Calculated properties

Calculations on thermal ALD of NiSi on Ni/Si-terminated NiSi(010) (axes b < a < c) from Ni(EtCp)2, then Si3H8 (doses: 10 Pa for 2 s then 100 Pa for 10 s, with 5 s purges) with a mean-field microkinetic model on optB88-vdW//rev-vdW-DF2 (worse than guessing on published processes) (remark: this model missed its lab check; growth from the precursor alone may be false; the model has no sink for the precursor's carbon, so any that stays limits growth; no growth of NiSi; that may be false, as this functional puts deposition too far uphill) yield a net Ni deposition per ALD cycle at 100 °C of 0.037 atoms/nm² and a net Si deposition per ALD cycle at 100 °C of 0.074 atoms/nm².